Simulation summary

RPBE on rescaled r2SCAN geometries run on Cu [Fm-3m, cubic], pair of substitutional chlorine atoms on the Cu sublattice, 108 atoms in the defect-free supercell (remark: not checked against measurements; the two sharing one site, which wasn't tried, may be lower; the interaction reaches far, so further shells and periodic images may matter; only an order of magnitude, with no vibrational entropy) finished: log₁₀ Keq for the pairing reaction X + Y ⇌ XY at 100 °C (dilute limit, concentrations normalized per host atom) = 8.2, log₁₀ Keq for the pairing reaction X + Y ⇌ XY at 400 °C (dilute limit, concentrations normalized per host atom) = 4.9